Computed values

According to r2SCAN+U, the (110) surface of InV2O6 (space group P-1) (ending in 2 O over 2 O and V2O, from the bulk band edges) has an electron affinity χ of 4.95 eV.
At the DFT-HSE06 level, a (010)-oriented surface of bowieite (Rh2S3) (S termination above 2 S, from the bulk band edges) shows an electron affinity χ of 5.09 eV.
At the DFT-HSE06 level, a (130)-oriented surface of monoclinic Ba2NbF8 (space group Cm) (F termination above F, from the bulk band edges) shows an electron affinity χ of 3.15 eV.
At the DFT-r2SCAN level, a (100)-oriented surface of monoclinic ZnB3O4(OH)3 (space group P21/c) (O termination above BH, from the bulk band edges) shows an electron affinity χ of 2.43 eV.
According to DFT-HSE06, a (110)-oriented surface of monoclinic Ba3S4I2 (space group C2/c) (I termination above S, from the bulk band edges) has an electron affinity χ of 2.68 eV.
According to DFT-r2SCAN, a (0001)-oriented surface of hexagonal YNb3S6 (space group P63/mcm) (half a plane of Y termination above 3 S, from the bulk band edges) has an electron affinity χ of 1.77 eV.
According to DFT-HSE06, the (010) surface of ZrCl4 (space group P2/c) (ending in 2 Cl over Zr, from the bulk band edges) has an electron affinity χ of 4.21 eV.
At the r2SCAN+rVV10 level, a (110)-oriented surface of SiS2-type BeBr2 (Br termination above Br and 2 Be, from the bulk band edges) shows an electron affinity χ of 1.47 eV.
According to r2SCAN+rVV10, a (110)-oriented surface of monoclinic Ag2In2Se3S (space group C2) (Ag termination above Se, Ag and Se, from the bulk band edges) has an electron affinity χ of 5.05 eV.
At the r2SCAN+rVV10 level, a (11-20)-oriented surface of rhombohedral Cd4TeSe3 (space group R3m) (Cd4TeSe3 termination above Cd4TeSe3, from the bulk band edges) shows an electron affinity χ of 4.95 eV.
According to DFT-HSE06, the (131) surface of Sr6Te3SeS2 (space group C2/m) (ending in Sr6Te3SeS2 over Sr6Te3SeS2, from the bulk band edges) has an electron affinity χ of 2.21 eV.
At the DFT-r2SCAN level, a (001)-oriented surface of monoclinic AgInP2O7 (space group P21/c) (half a plane of In termination above Ag, O, 2 O, 2 O, O, O, P, P, P, P, O, O, 2 O, 2 O, O, Ag, 2 In and Ag, from the bulk band edges) shows an electron affinity χ of 4.61 eV.
According to DFT-HSE06, a (111)-oriented surface of orthorhombic Sr3Sn2O7 (space group Cmcm) (O termination above Sr, from the bulk band edges) has an electron affinity χ of 1.77 eV.
According to DFT-HSE06, a (10-1)-oriented surface of triclinic NaPTeO5 (space group P-1) (Na termination above O, from the bulk band edges) has an electron affinity χ of 0.45 eV.
According to r2SCAN+U, a (110)-oriented surface of tetragonal K2NaNiF6 (space group I4/mmm) (NaNiF4 termination above F, from the bulk band edges) has an electron affinity χ of 5.75 eV.
According to DFT-r2SCAN, a (110)-oriented surface of tetragonal Cu2InBSe4 (space group I-4) (Se termination above CuIn, from the bulk band edges) has an electron affinity χ of 4.11 eV.
According to DFT-HSE06, a (101)-oriented surface of tetragonal Ag5(PO4)Te (space group P4/nmm) (2 O termination above O, from the bulk band edges) has an electron affinity χ of 4.41 eV.
At the DFT-HSE06 level, a (001)-oriented surface of scheelite-type ThGeO4 (2 O termination above ThGe, from the bulk band edges) shows an electron affinity χ of 2.06 eV.
At the r2SCAN+rVV10 level, a (010)-oriented surface of monoclinic C8H12Li2N2O13 (space group P21/m) (HO2 (out of C2HO2) termination above 2 H, 2 C (out of C2HO2), O, O, O, 2 C, 3 H, Li2O3N2, 3 H, 2 C, O, O, O and C2HO2, from the bulk band edges) shows an electron affinity χ of 5.51 eV.
At the r2SCAN+rVV10 level, a (001)-oriented surface of tetragonal Cu2BeSiTe4 (space group I-42m) (half a plane of Cu termination above 2 Te, from the bulk band edges) shows an electron affinity χ of 3.96 eV.
According to DFT-HSE06, a (210)-oriented surface of inverse spinel MgIn2O4 (space group P4122) (half a plane of Mg2O4 termination above MgIn3O4, from the bulk band edges) has an electron affinity χ of 4.40 eV.
According to DFT-r2SCAN, a (10-11)-oriented surface of trigonal SrMg2P2 (space group P-3m1) (Mg termination above P, from the bulk band edges) has an electron affinity χ of 2.09 eV.
At the r2SCAN+U level, a (100)-oriented surface of cubic Co4B6O13 (space group I-43m) (half a plane of B termination above 2 Co, from the bulk band edges) shows an electron affinity χ of 3.82 eV.
According to DFT-r2SCAN, a (001)-oriented surface of orthorhombic CaPdP2O7 (space group Imma) (half a plane of Pd termination above 2 O, from the bulk band edges) has an electron affinity χ of 5.42 eV.
According to DFT-r2SCAN, a (001)-oriented surface of monoclinic YAl7N8 (space group Cm) (YAlN2 termination above Al2N2, from the bulk band edges) has an electron affinity χ of -0.38 eV.
According to DFT-r2SCAN, a (011)-oriented surface of monoclinic Y2IrO6 (space group P21/c) (O termination above Y, O and O, from the bulk band edges) has an electron affinity χ of 4.63 eV.
According to r2SCAN+rVV10, a (110)-oriented surface of tetragonal TlGaTe2 (space group I4/mcm) (half a plane of Tl termination above Te, from the bulk band edges) has an electron affinity χ of 3.66 eV.
At the r2SCAN+rVV10 level, a (100)-oriented surface of orthorhombic Sr2ZnAsP (space group Cmc21) (Sr2ZnAsP termination above Sr2ZnAsP, from the bulk band edges) shows an electron affinity χ of 2.69 eV.
At the DFT-r2SCAN level, a (100)-oriented surface of orthorhombic La4As2O3S6 (space group Iba2) (AsS termination above S, S and La, from the bulk band edges) shows an electron affinity χ of 4.49 eV.
At the DFT-r2SCAN level, a (010)-oriented surface of monoclinic Lu2Si2O7 (space group P21/c) (O termination above O and Lu, from the bulk band edges) shows an electron affinity χ of 2.10 eV.
At the DFT-r2SCAN level, a (11-20)-oriented surface of willemite-type Zn2GeO4 (O termination above 2 O, from the bulk band edges) shows an electron affinity χ of 5.40 eV.
At the DFT-HSE06 level, a (001)-oriented surface of triclinic SrCr2(P2O7)2 (space group P-1) (half a plane of SrCr termination above O, from the bulk band edges) shows an electron affinity χ of 1.00 eV.